{"formula": "RuAl", "sg": "Pm3̄m", "case": "unsupported nanowire of diameter 0.81 nm with its axis along [111], made, 20 atoms per repeat, as Al10Ru10", "xc": "r2SCAN", "remark": "magnetic here, unlike the bulk, perhaps spuriously; functionals differ widely on its moments; another spin state competes", "density of states at the Fermi level [states/(eV atom)]": 0.515}
{"formula": "amorphous phase of Mo₄₈Si₁₂C₄₀", "case": "melt-quenched", "xc": "PBEsol", "remark": "some light atoms bonded to each other; a learned potential made the glass", "N(E_F) [states/(eV atom)]": 0.46}
{"formula": "amorphous Mo65O35", "case": "melt-quenched", "xc": "PBEsol", "remark": "a learned potential made the glass", "N(E_F) [states/(eV atom)]": 0.55}
{"formula": "NiSi", "sg": "Pnma", "case": "self-supporting film (orientation (010), thickness 2.34 nm), 14 atomic layers", "xc": "PBEsol on rescaled r2SCAN geometries", "density of states at the Fermi level [states/(eV atom)]": 0.283}